PBEsol predicts that the band of the Si-O stretch of O bonded to Hf and Si (mixed with the Hf-O stretch of O bonded to Hf and Si; one mode per cell) at the reacting site after the step O-HfCl3* + H2 → O-HfHCl2* + HCl (earlier: HfCl4 binds at O-H and loses Cl as HCl) on (101) surface of α-cristobalite SiO2 with 4.9 Q³ silanols/nm² (1.6 nm² supercell) (remark: the product may have lower forms) has an average length of the bonds undergoing the stretching vibration of 1.629 Å.